First-principles data

Calculations on a neutral Hf-on-Al antisite defect in HfGaAl2 (space group I4/mmm) (36-atom supercell, referenced to the pure elements) with DFT-HSE06 (remark: doubtful: it includes the strain energy of another functional's geometry) yield a ΔEf of 1.34 eV.
Calculations on a neutral Pt-on-Sn antisite defect in Ta6PtSn (space group Pm-3) (32-atom supercell, referenced to the pure elements) with MS1 yield a ΔEf of -1.98 eV.